DFT results

compound	symmetry	case	theory	remark	result	lab value
hexagonal MoReSe$_4$	P-6m2, #187	-	PBE+D3(BJ)	-	cell parameter a 3.256 Å; c-axis length 12.64 Å; mass per unit volume 8.558 g/cm^3; mean nearest-neighbour (NN) spacing 2.525 Å	-
cubic Au$_4$FN	P-43m, #215	-	r²SCAN	-	atomic volume 18.7 Å³/atom	-
hexagonal BeS	P6$_3$/mmc, #194	-	GGA-PBEsol	-	E − E$_{ZB}$ 449.1 meV per atom	-
cubic BaO$_6$SrZr$_2$	Fm-3m, #225	+2.25% shear strain between [110] and [001]	PET-OMAD-S (machine-learned potential)	-	strain energy per atom 1.715 meV per atom; shear stress τ 1.696 GPa	-
tetragonal Si$_2$Sn	I4/mmm, #139	-	PW91	-	formation energy from the elements 0.42 eV/atom	-
AlAs	-	-	GW (G0W0@PBE)	-	calculated E$_{gap}$ 2.14 eV	band gap = 2.16 eV (cubic, indirect)
trigonal FeTe$_2$	P-3m1, #164	-	SevenNet-0 (machine-learned potential)	not the ground state; doubtful: it includes the strain energy of another functional's geometry	formation energy from the elements -0.12 eV/atom	FeTe2 (Pnnm): formation enthalpy = -17.2 kcal/mol, or -0.249 eV/atom (298 K)
TiSe2	P-3m1	on the lattice of SnSe2	GGA-PBEsol	doubtful	N(E) within ~0.2 eV of E$_F$ 0.306 states/eV per atom	-
orthorhombic BaHfO$_6$SnSr	Pmmm, #47	-	GGA-PBEsol	doubtful	hole effective mass m$_h$* harmonically averaged over directions 1.158 m0	-
cubic Ga$_2$LiPd	Fm-3m, #225	-	GGA-PBEsol	-	N(E) within ~0.2 eV of E$_F$ 0.230 states/eV per atom; Fermi-surface average of v$_F$ 10.54 10⁵ m/s	-
CoNi2Si6	I4/mmm	-	SCAN	-	N(E) within ~0.2 eV of E$_F$ 0.147 states/eV per atom	-
monoclinic PtSe$_2$TaTe$_2$	P2/m, #10	-	PET-OMat-S (machine-learned potential)	doubtful: it includes the strain energy of another functional's geometry	formation energy from the elements -0.31 eV/atom	-
rhombohedral AgCrSeTe	R3m, #160	+3% biaxial strain in the (0001) plane, other dimensions held	LDA	doubtful: it includes the strain energy of another functional's geometry	strain energy per atom 35.39 meV per atom	-
hexagonal Pt$_5$Sr	P6/mmm, #191	-	MACE-MPA-0 (machine-learned potential)	-	formation energy from the elements -0.55 eV/atom	-
Cu5NiSn2	Pmm2	-	r²SCAN	-	formation energy from the elements 0.00 eV/atom	-
cubic O$_3$SrTi	-	-	rigid-ion Morse (force field)	-	energy relative to the R3m phase 0.00 meV per atom	-
rhombohedral S$_3$Sb$_2$	R-3m, #166	-1% biaxial strain in the (0001) plane	PBE+D3(BJ)	-	cell parameter a 3.840 Å; c-axis length 27.45 Å; mass per unit volume 4.828 g/cm^3; mean nearest-neighbour (NN) spacing 2.696 Å; shortest Sb–X distance (X in the first shell) 2.655 Å; maximum first-shell bond length around antimony 2.861 Å	unstrained S3Sb2 (stibnite, Pnma): density = 4.56 g/cm³
GeSi4C5	I-4	-	LDA	-	atomic volume 10.3 Å³/atom	-
hexagonal S$_2$Te$_2$TiW	P-6m2, #187	-	PBE+D3(BJ)	-	net magnetization 0.06 μ_B/atom	-
CuBi2LaSe5	P3m1	-	PBE+D3(BJ)	-	formation energy from the elements -0.70 eV/atom	-
tetragonal GaHg$_4$Ni$_5$	P4/m, #83	-	LDA	-	N(E) within ~0.2 eV of E$_F$ 0.612 states/eV per atom	-
orthorhombic Ba$_2$HfO$_6$Pb	Cmmm, #65	on the lattice of Sr2HfPbO6	HSE06@PBE	-	calculated minimum direct band gap 2.871 eV	-
B2 AuCd	-	+0.8% biaxial strain in the (001) plane	GGA-PBEsol	-	mass per unit volume 14.04 g/cm^3; mean nearest-neighbour (NN) spacing 2.876 Å; shortest Cd–X distance (X in the first shell) 2.876 Å; maximum first-shell bond length around cadmium 2.876 Å; strain perpendicular to the (001) plane -1.565 %	unstrained AuCd (trigonal, P31m): density = 14.02 g/cm³ (298 K, X-ray density, X-ray diffraction)
In2GaAlSe6	P-6m2	-	PBEsol+D3(BJ)	doubtful: it includes the strain energy of another functional's geometry	formation energy from the elements -0.43 eV/atom	-